Simulation summary

1. monoclinic yttrium scandium aluminum nitride (YSc₂Al₃N₆) in Cm, monoclinic: MACE-MPA-0 (machine-learned potential) heat of formation -1.4 eV atom⁻¹
2. Mn3NiTe4 in P2/m, Sb substituting for Te (next to 5 Mn and 1 Ni), 25% Sb: GGA-PBE density of states within about 0.4 eV of the Fermi energy 0.692 states/eV per atom, spin polarization ratio near the Fermi energy -12.59 %, net spin magnetic moment per cell 10.25 Bohr magnetons, largest on-site spin moment 3.689 Bohr magnetons
3. orthorhombic copper zinc oxide (CuZnO₂) in Pmma, orthorhombic, (110)-oriented surface, film 3.9 angstroms in thickness: GGA-PBEsol average nearest-neighbor distance ⟨d_NN⟩ 1.927 Å, distance between the top and bottom atomic planes of the slab 1.397 Å, minimum nearest-neighbour distance 1.886 Å
4. monoclinic GeSiN₂S in Cm, monoclinic: HSE06+D3(BJ) theoretical bandgap 4.2 eV